Compound  System  Functional  Remark  Mean potassium–ligand distance [Å]  Shortest K bond length [Å]  Effective number of nearest neighbors around K  Greatest distance of any K atom from its ideal site [Å]  Mean tantalum–ligand distance [Å]  Shortest Ta bond length [Å]
KTaO<sub>3</sub> crystallized in a perovskite lattice  (001) film at -2% biaxial strain, space group P4mm  r2SCAN+rVV10  not checked against measurements  2.789  2.756  11.9  0.07  1.962  1.907